Simulation summary

M'-type gadolinium orthotantalate, Ti_Ta, 25% Ti-doped
functional: GAM
net spin moment of the cell: 27 μB
largest spin moment on one atom: 6.765 μB

LiC2HO2 in P-1, As_O (site 2 of 2), 1 out of 16
functional: r²SCAN+D3(BJ)
remark: doubtful: the cell isn't fully relaxed
net spin moment of the cell: 1 μB
largest spin moment on one atom: 0.245 μB

chalcopyrite cadmium tin diphosphide, Mo_Sn, 1 out of 8
functional: DFT (LDA)
remark: doubtful: the moment doesn't fit the electron count, so bands are partly filled on this k-mesh
net spin moment of the cell: 1.109 μB
largest spin moment on one atom: 0.609 μB

CsY2F7 in Cmmm, Va_F⁰ (site 2 of 3), supercell of 40 atoms
functional: r²SCAN+D3(BJ)
net spin moment of the cell: 1 μB
largest spin moment on one atom: 0.055 μB

SiC2N4 in Pn-3m, Cd substituting for Si, 1 in 4
functional: DFT-PBEsol
net spin moment of the cell: 1.987 μB
largest spin moment on one atom: 0.164 μB

zinc metasilicate in Ibam, Cu_Si, 1 out of 8
functional: DFT-r2SCAN
net spin moment of the cell: 1 μB
largest spin moment on one atom: 0.267 μB

RbTlC2O6 in R-3, neutral H interstitial, 30-atom cell
functional: DFT-PBEsol
net spin moment of the cell: 1 μB
largest spin moment on one atom: 0.218 μB

Ga4As3Sb in Pmm2, neutral As vacancy (site 2 of 2), 32-atom cell
functional: r²SCAN+D4
net spin moment of the cell: 0.934 μB
largest spin moment on one atom: 0.090 μB

Sr2AsCl in R-3m, As_Cl⁰, supercell of 28 atoms
functional: DFT (LDA)
remark: doubtful
net spin moment of the cell: 0.468 μB
largest spin moment on one atom: 0.132 μB

Fr2LiInCl6 in Fm-3m, Si_In, 1 out of 4
functional: r²SCAN+D4
net spin moment of the cell: 1 μB
largest spin moment on one atom: 0.367 μB

ordered VPtS1.5Se2.5 in P1, Sb_V (next to 3 S and 3 Se), 1 out of 4
functional: DFT-r2SCAN
net spin moment of the cell: 4 μB
largest spin moment on one atom: 1.664 μB

tetragonal SiS2 in I-42d, Fe substituting for Si, 12.5% Fe
functional: DFT-PBEsol
net spin moment of the cell: 4 μB
largest spin moment on one atom: 2.747 μB

CdZn5SeTe5 in P3m1, Cu_i⁰, supercell of 36 atoms
functional: DFT-HSE06
remark: doubtful
net spin moment of the cell: 0.000 μB
largest spin moment on one atom: 0.000 μB

tristrontium tungstate in R-3, Ta_W (site 1 of 2), 1 out of 4
functional: DFT-PBEsol
net spin moment of the cell: 1 μB
largest spin moment on one atom: 0.079 μB

Mo2Se3Te in P-6m2, Cl substituting for Te, 1 in 6
functional: r²SCAN+rVV10
remark: doubtful
net spin moment of the cell: 0.250 μB
largest spin moment on one atom: 0.058 μB

ordered Ta0.5Nb0.5C in P-6m2, Cr_Nb, 1 out of 8
functional: DFT-PBEsol
remark: doubtful
net spin moment of the cell: 0.345 μB

ordered Cs1.5Rb0.5CdPb in Pm, In_Pb (site 2 of 2), 1 out of 8
functional: SOGGA
net spin moment of the cell: 0.999 μB
largest spin moment on one atom: 0.106 μB

tantalum(V) oxide in Cmmm, Mg_Ta, 1 out of 8
functional: DFT-r2SCAN
net spin moment of the cell: 3 μB
largest spin moment on one atom: 0.953 μB

germanium(IV) sulfide in Fdd2, C_S (site 1 of 3), 1 out of 24
functional: DFT-r2SCAN
net spin moment of the cell: 2 μB
largest spin moment on one atom: 1.118 μB

K4MnCl6 in Im-3m, neutral Mn vacancy, 44-atom cell
functional: DFT-PBEsol
net spin moment of the cell: 13 μB
largest spin moment on one atom: 4.125 μB

Y3PO3 in P-1, Va_P⁰, supercell of 28 atoms
functional: DFT (LDA)
remark: doubtful
net spin moment of the cell: 0.000 μB
largest spin moment on one atom: 0.000 μB

ordered In0.5Ga0.5N in P-4m2, Va_N⁰ (next to 4 Ga), supercell of 32 atoms
functional: DFT (LDA)
remark: doubtful
net spin moment of the cell: 0.005 μB
largest spin moment on one atom: 0.000 μB

ordered In0.5Ga0.5As0.25Sb0.75 in Pm, As_i⁰, supercell of 32 atoms
functional: DFT-PBEsol
remark: doubtful
net spin moment of the cell: 0.396 μB
largest spin moment on one atom: 0.056 μB

CaGa4O7 in C2/c, vanadium substituting for Ga (site 2 of 2), 1 out of 8
functional: DFT-r2SCAN
net spin moment of the cell: 2 μB
largest spin moment on one atom: 1.527 μB

VPd5As in P4/mmm, Va_Pd⁰ (12-fold site), supercell of 28 atoms
functional: DFT-PBEsol
remark: doubtful
net spin moment of the cell: 6.715 μB

Ba5Nb4O15 in P-3m1, Pd_Nb (3-fold site), 1 out of 4
functional: r²SCAN+rVV10
net spin moment of the cell: 1 μB
largest spin moment on one atom: 0.259 μB

Ba2CaSeO6 in Fm-3m, Sb_Ca, 1 out of 4
functional: r²SCAN+rVV10
remark: doubtful: the moment doesn't fit the electron count, so bands are partly filled on this k-mesh
net spin moment of the cell: 0.558 μB
largest spin moment on one atom: 0.036 μB

Mn3Al2Si3 in P-1, P_Si (next to 1 Al and 6 Mn), 1 out of 12
functional: DFT-r2SCAN
remark: doubtful
net spin moment of the cell: 10.95 μB

RbNa2TaSe4 in I-42m, P substituting for Se, 1 in 16
functional: DFT-r2SCAN
net spin moment of the cell: 0.999 μB
largest spin moment on one atom: 0.283 μB

wurtzite magnesium selenide, Na_Mg, 1 out of 18
functional: DFT-PBEsol
remark: doubtful: the moment doesn't fit the electron count, so bands are partly filled on this k-mesh
net spin moment of the cell: 0.751 μB
largest spin moment on one atom: 0.112 μB

RhFeNi2O6 in R3, Pb_Rh, 1 out of 4
functional: DFT-r2SCAN
net spin moment of the cell: 29 μB
largest spin moment on one atom: 3.896 μB

zircon lutetium vanadate, Na_V, 1 out of 6
functional: DFT-r2SCAN
net spin moment of the cell: 4 μB
largest spin moment on one atom: 0.779 μB